| crystal | system | method | remark | result |
|---|---|---|---|---|
| a free-standing (010) film of 7 cation layers cut from polar orthorhombic (Pca21) Hf0.5Zr0.5O2 | polar axis c, Hf and Zr in alternate planes, bare | HSE06 on r2SCAN+rVV10 geometries | not checked against measurements; the k-mesh can miss a band edge | higher of the two faces' vacuum levels minus the valence band edge energy 8.11 eV; ionization potential (IP) at the face with the lower vacuum level 8.04 eV; higher-vacuum-level-side electron affinity 3.12 eV; depth of the conduction band minimum below the lower of the two surface vacuum levels 3.05 eV; computed bandgap energy (counting any surface states) 4.99 eV |
| free-standing (112) slab of tetragonal (P42/nmc) HfO₂ with 8 cation layers | indexed with a = 3.6 Å, b = 3.6 Å, c = 5.2 Å, 2 × (O → 2 F) per 36 Å² surface cell on each side | r2SCAN+rVV10 | not checked against measurements; it may have no barrier to the lower form; only metastable; the k-mesh can miss a band edge | higher of the two faces' vacuum levels minus the valence band edge energy 9.63 eV; ionization potential (IP) at the face with the lower vacuum level 9.60 eV; higher-vacuum-level-side electron affinity 4.17 eV; depth of the conduction band minimum below the lower of the two surface vacuum levels 4.14 eV; computed bandgap energy (counting any surface states) 5.45 eV |
| a free-standing (111) film of 5 cation layers cut from monoclinic (P21/c) ZrO2 | with 1 × (O replaced by 2 F) on each face per 49 Å² cell | one-shot HSE06 on r2SCAN+rVV10 orbitals and geometries | this method missed its lab check; the k-mesh can miss a band edge | IE from the bulk valence band edge (two-face mean) 8.65 eV |